{"compound": "reaction Ir(C2H4)* → Ir* + C2H4* on Ir(111) precovered with 3.9 CO per nm²", "system": "A = 1.03 nm²", "method": "rev-vdW-DF2", "remark": "DFT didn't follow the whole path", "Ir-C distance in the transition state (breaking bond) [Å]": 2.61, "magnitude of the transition state's imaginary frequency (rigid slab) [cm-1]": 54, "net Bader charge on the adsorbate in the transition state [e]": -0.03, "zero-point correction to the forward barrier [eV]": -0.03}